Mo2VSe2Te4 (space group P3m1), Bi substituting for Se (site 1 of 2), 1 in 8 | TM (remark: doubtful) | net spin moment of the cell: 3 μB
TiS3 (space group P21/m), Ir substituting for Ti, 1 in 8 | TM | net spin moment of the cell: 0.999 μB | largest spin moment on one atom: 0.282 μB
ScGeSb3Te7 (space group P3m1), neutral Te vacancy (site 7 of 7), 36-atom cell | LDA | net spin moment of the cell: 0.003 μB | largest spin moment on one atom: 0.000 μB
UNCl (space group No. 129), Se_{Cl} defect, 25% Se doping | HSE06 | net spin moment of the cell: 7 μB | largest spin moment on one atom: 1.968 μB
Mg2CdHgTe4 (space group No. 82), Bi_{Te} defect, on 1 of 16 sublattice sites | r2SCAN (remark: doubtful) | net spin moment of the cell: 1.003 μB | largest spin moment on one atom: 0.280 μB
La2NiO4 (space group No. 64), Ba_{La} defect, 25% Ba doping | r2SCAN | net spin moment of the cell: 3 μB | largest spin moment on one atom: 1.475 μB
Ba3Sn2O7 (space group P2/m), Na substituting for Ba (8-fold site), 1 in 6 | HLE17 | net spin moment of the cell: 1 μB | largest spin moment on one atom: 0.285 μB
MgV2HfO6 (space group No. 146), v_{Mg} (q = 0) defect, 40-site supercell | r2SCAN+D3(BJ)-ATM | net spin moment of the cell: 14 μB | largest spin moment on one atom: 1.633 μB
BaWO4 (space group C2/c), As substituting for W, 1 in 4 | r2SCAN | net spin moment of the cell: 1 μB | largest spin moment on one atom: 0.208 μB
CaFe2Ni3 (space group No. 191), Hf_{Ca} defect, on 1 of 6 sublattice sites | BEEF-vdW (remark: doubtful) | net spin moment of the cell: 41.09 μB
CdZnIn4O8 (space group No. 12), V_{In} (q = 0) defect (6-fold site), 28-site supercell | PBEsol+D3(BJ) | net spin moment of the cell: 2.999 μB | largest spin moment on one atom: 0.429 μB
UH2O4 (space group No. 64), Np_{U} defect, on 1 of 8 sublattice sites | PBEsol+U+D3(BJ)-ATM | net spin moment of the cell: 1 μB | largest spin moment on one atom: 0.801 μB